Calculated properties

transition-state theory on HSE06-D3(BJ)//r2SCAN+rVV10 run on amorphous SiO2 with 4.1 OH/nm², HfCl4 adsorbed on a full inhibitor layer of butyl(dimethylamino)dimethylsilane (bound by SiMe2(nBu)(NMe2) + H* → SiC6H15* + C2H7N; 2.1 per nm²), 1.45 nm² cell (remark: not checked against measurements; one patch of a glass that a learned potential made; the slab has a lower form; with estimated vibrations) finished: activation energy for molecular desorption from the Arrhenius equation at 250 °C = 0.94 eV, log10(k_des/s⁻¹) for molecular desorption at 150 °C = 6.1, log10(k_des/s⁻¹) for molecular desorption at 250 °C = 8.3, log10(k_des/s⁻¹) for molecular desorption at 350 °C = 9.7